HSE06 gives Zr2NiS4 (Cm) a cell length a of 13.24 Å, a lattice parameter b of 3.678 Å, a length of lattice vector c of 6.294 Å, a D_calc of 4.547 g/cc, an average nearest-neighbor distance ⟨d_NN⟩ of 2.358 Å and a cell angle beta (conventional cell) of 118.3 °.
r²SCAN predicts that tetragonal Y6Zn2AlIn3 (No. 107) has a cell length a of 5.120 Å, a length of lattice vector c of 22.60 Å, a D_calc of 5.805 g/cc and an average nearest-neighbor distance ⟨d_NN⟩ of 3.147 Å.
PBEsol gives MgZn2As2 (C2/m) a cell length a of 6.983 Å, a lattice parameter b of 4.035 Å, a length of lattice vector c of 6.651 Å, a D_calc of 5.404 g/cc, an average nearest-neighbor distance ⟨d_NN⟩ of 2.563 Å and a mean interatomic distance between arsenic and its 7 nearest neighbouring atoms of 2.646 Å.
r²SCAN predicts that hexagonal Ti4ZnInN2 (No. 187) (uniaxial [1-100] strain of -2%) has a cell length a of 2.999 Å, a length of lattice vector c of 13.71 Å, a D_calc of 6.147 g/cc, an average nearest-neighbor distance ⟨d_NN⟩ of 2.266 Å, a minimum distance from N to its nearest neighbors of 2.057 Å and a longest center-to-vertex distance in the N coordination polyhedron of 2.087 Å.